Simulation summary

LiMn2O4 (C2/m), (110) surface, ending in half a plane of Mn over Li by r2SCAN+U → change in distance of the outermost Mn atoms from the slab midplane on relaxation -0.04 Å
Cu2Fe2Ge4O13 (P21/m), (010) surface, ending in half a plane of Cu over Fe, 4 O, Ge4O5, 4 O, Fe, 2 Cu and Fe by r2SCAN+U → change in distance of the outermost Cu atoms from the slab midplane on relaxation -1.09 Å
AlCl3 (010) (C2/m), terminated by 2 Cl over Al by r2SCAN+rVV10 → change in distance of the outermost Cl atoms from the slab midplane on relaxation 0.74 Å
L12 ZrIr3 (110), terminated by a half-occupied layer of Ir over ZrIr by r2SCAN → change in distance of the outermost Ir atoms from the slab midplane on relaxation -0.18 Å
BaMo2O2(P2O7)2 (001) (P21/c), terminated by O (out of MoO2) over a half-occupied layer of O, a half-occupied layer of O2P2, a half-occupied layer of O, MoO (out of MoO2) and OP by r2SCAN+U → change in distance of the outermost O atoms from the slab midplane on relaxation 0.23 Å
SrMo6S8 (R-3), (11-20) surface, ending in S over S by r2SCAN → change in distance of the outermost S atoms from the slab midplane on relaxation 0.05 Å
LaSb2 (001) (Cmce), terminated by Sb over La by r2SCAN+rVV10 → change in distance of the outermost Sb atoms from the slab midplane on relaxation -0.22 Å
La3BO3N2 (001) (Pnma), terminated by La over O by r2SCAN → change in distance of the outermost La atoms from the slab midplane on relaxation -0.34 Å
SrSmCuS3 (001) (Pnma), terminated by a half-occupied layer of Sr over S by r2SCAN → change in distance of the outermost Sr atoms from the slab midplane on relaxation -0.53 Å
LaMnSiN (101) (P4/nmm), terminated by La over Mn by r2SCAN → change in distance of the outermost La atoms from the slab midplane on relaxation -0.19 Å
zircon-type ErVO4 (100), terminated by O over ErVO2 by r2SCAN → change in distance of the outermost O atoms from the slab midplane on relaxation -0.06 Å
Cu(BF4)2 (C2/m), (010) surface, ending in 2 F over CuB2F4 by r2SCAN+rVV10 → change in distance of the outermost F atoms from the slab midplane on relaxation -0.02 Å
Ba3Au4Ga4 (Immm), (100) surface, ending in Ba3Au4Ga4 over Ba3Au4Ga4 by r2SCAN → change in distance of the outermost Au atoms from the slab midplane on relaxation -0.11 Å
C28H28Br2Cd2N4O10 (101) (P-1), terminated by a half-occupied layer of H over H, O, H, a half-occupied layer of H and 2 H by r2SCAN+rVV10 → change in distance of the outermost H atoms from the slab midplane on relaxation -0.49 Å
UMoC2 (Pnma), (100) surface, ending in UMo over C by r2SCAN → change in distance of the outermost U atoms from the slab midplane on relaxation -0.08 Å, change in distance of the outermost Mo atoms from the slab midplane on relaxation -0.20 Å
Ba3V4O13 (20-1) (C2/c), terminated by O over O and VO3 by r2SCAN → change in distance of the outermost O atoms from the slab midplane on relaxation 0.23 Å
Sc2BC2 (110) (I4/mmm), terminated by Sc2BC2 over Sc2BC2 by r2SCAN → change in distance of the outermost C atoms from the slab midplane on relaxation 0.02 Å, change in distance of the outermost Sc atoms from the slab midplane on relaxation -0.08 Å, change in distance of the outermost B atoms from the slab midplane on relaxation 0.06 Å
YTiSi (P4/nmm), (100) surface, ending in YTiSi over YTiSi by r2SCAN → change in distance of the outermost Y atoms from the slab midplane on relaxation -0.03 Å, change in distance of the outermost Ti atoms from the slab midplane on relaxation -0.10 Å, change in distance of the outermost Si atoms from the slab midplane on relaxation -0.17 Å
ZrSnTe (P4/nmm), (100) surface, ending in ZrSnTe over ZrSnTe by r2SCAN → change in distance of the outermost Zr atoms from the slab midplane on relaxation -0.45 Å, change in distance of the outermost Sn atoms from the slab midplane on relaxation 0.26 Å, change in distance of the outermost Te atoms from the slab midplane on relaxation 0.03 Å
LiPd2Tl (101) (I4/mmm), terminated by a half-occupied layer of Li over Pd by r2SCAN → change in distance of the outermost Li atoms from the slab midplane on relaxation -0.12 Å
B-type Tb2Si2O7 (010), terminated by O (out of 3 O) over O, 2 O (out of 3 O) and Si by r2SCAN → change in distance of the outermost O atoms from the slab midplane on relaxation -0.72 Å
chalcopyrite BeSiN2 (101), terminated by a half-occupied layer of N over Be, N and Si by r2SCAN → change in distance of the outermost N atoms from the slab midplane on relaxation 0.03 Å
Cr(SO4)F (001) (C2/c), terminated by a half-occupied layer of Cr over O by r2SCAN+U → change in distance of the outermost Cr atoms from the slab midplane on relaxation -1.67 Å
Na2Mg2FeH8 (110) (Pbam), terminated by H over 2 Na by r2SCAN → change in distance of the outermost H atoms from the slab midplane on relaxation -0.04 Å